Computed values

| crystal | space group | functional | adsorption energy of whole NH3 in RPBE [eV] |
|---|---|---|---|
| (001) LaZrGe surface | #139 | RPBE | -0.49 |
| (102) NdMgSnSb surface | #129 | RPBE | -0.80 |